DFT results

AgPd₅Al [P1, triclinic] by PBEsol => volume 14.7 Å³ per atom
HfTiFe₂Ir₂Ga₂ [P4̄m2, tetragonal] by r2SCAN => volume 13.9 Å³ per atom
PdZn₃ [I4/mmm, tetragonal] by r2SCAN => volume 13.9 Å³ per atom
TiAuZnAl [P2/m] by PBEsol => volume 15.3 Å³ per atom
CsLaTe₂ [C2/m, monoclinic] by HSE06 => volume 43.6 Å³ per atom
CsInF3 [R-3] by N12 => volume 20.7 Å³ per atom
CsTiSe₂ [C2/c, monoclinic] by r²SCAN+rVV10 => volume 34.4 Å³ per atom
TiV3Mo8 [P-4m2] by PBEsol => volume 15.9 Å³ per atom